Q: What does DFT (PBEsol) give for Mg substituting for Ti in MnTiVSe4 in P1 (1 in 4)?
A: The DOS near EF (about ±0.4 eV) is 0.534 states/eV per atom, the spin polarization near EF is 2.85 %, the total spin magnetic moment of the cell is 0.115 μ_B and the largest local magnetic moment (spin contribution) is 3.735 μ_B.

Q: What does DFT (r2SCAN) give for MnRu2Al5 in I4/mmm?
A: The magnetic moment per atom is 0.24 μB/atom.

Task: estimate the DFT (PBEsol) result for Ta2RuCo3Ni2 in Cmmm.
Answer: bulk modulus B0 261 GPa

Q: What does hybrid DFT (HSE06) give for a Sn substitutional on P (site 6 of 6) in In4Ga3P6As in Imm2 (substituted fraction x = 1/12) (remark: doubtful: it includes the strain energy of another functional's geometry)?
A: The substitution energy E_sub is 1.93 eV.

Task: estimate the hybrid DFT (HSE06) result for CuMoO4-III in P-1 (remark: not the ground state).
Answer: calculated widest band gap in the vicinity of the Fermi level 2.569 eV, calculated E_gap (HOMO-LUMO) 2.569 eV and largest local magnetic moment (spin contribution) 0.771 μ_B

Q: What does hybrid DFT (HSE06) give for a Zn substitutional on Ag (next to 4 Ag and 8 Al) in Ag3Al5 in P-4m2 (substituted fraction x = 1/12)?
A: The substitution energy E_sub is 0.08 eV.

Task: estimate the MEAM (force field) result for the (110) surface of Mn3Fe4Co2Ni in Pmmm (8.0 Å film).
Answer: surface formation energy 1.78 J m-2

Q: What does DFT (r2SCAN) give for a Pt substitutional on vanadium in zircon-type YVO4 (16.7% Pt-doped)?
A: The a is 7.132 Å, the lattice parameter c is 6.389 Å, the average distance from the dopant site to its 4 nearest neighbors is 1.875 Å and the ΔV/V (per-atom volumes) is 1.514 %.